{"compound": "Ta2Nb", "space_group": "I4/mmm, no. 139", "system": "neutral O interstitial, 27-atom cell, Nb-rich", "method": "DFT (r2SCAN)", "formation energy E_f [eV]": -4.18}